DFT results

1. intermetallic Mn3Sn [P63/mmc], (0001)-oriented surface, 6.4 Å film: PBE electronic density of states near the Fermi level (within about 0.2 eV) 1.113 states/eV per atom, spin polarization near EF -8.89 %, maximum spin magnetic moment on a single atom 2.882 Bohr magnetons
2. LuNaSSe [I41md], neutral S-on-Se antisite, 32-atom cell: r²SCAN average outward breathing displacement of the defect's nearest neighbours -0.045 Å, maximum host-atom displacement Δr_max 0.052 Å
3. alpha-LiErO2, (001)-oriented surface, 5.2 Å film: PBE maximum spin magnetic moment on a single atom 2.849 Bohr magnetons
4. RuNiGe2 [Pmn21]: PBEsol lowest optical-branch frequency at the BZ center (negative for an imaginary mode) 95.72 1/cm
5. wurtzite aluminum phosphide, Pb substituting for Al, 1 in 18: LDA (remark: doubtful) M_tot per cell 0.006 Bohr magnetons, maximum spin magnetic moment on a single atom 0.000 Bohr magnetons
6. TiNbSi4 (titanium niobium silicide) [F222]: PW91 computed band gap 0.00 eV
7. BaNbMnAs2 (barium niobium manganese arsenide) [I-4m2], (100)-oriented surface, 6.0 Å film: PBEsol work function φ 3.44 eV
8. H2MnO2 [C2/m], Cu substituting for Mn, 1 in 6: LAK M_tot per cell 4 Bohr magnetons, maximum spin magnetic moment on a single atom 4.552 Bohr magnetons